Calculated properties

Calculations on the (10-11) surface of Hf3N2 in R-3c (6.8 Å film) with DFT (PBEsol) yield a γ$_{surf}$ of 2.58 J/m^2.